DFT results

Compound & Symmetry & Functional & Result \\
\hline
TlPdCl3 & Pm-3m & r2SCAN & sizes of spin moments (with spin-orbit coupling, Pd) 0.74 μB \\
CuP2TeO8 & P21/m & r2SCAN+U & sizes of spin moments (with spin-orbit coupling, Cu) 0.74 μB \\
Li2AgHgF6 & P1 & r2SCAN & sizes of spin moments (with spin-orbit coupling, Ag) 0.56 μB \\
Tl2ZnCoF6 & Fm-3m & r2SCAN+U & sizes of spin moments (with spin-orbit coupling, Co) 2.66 μB \\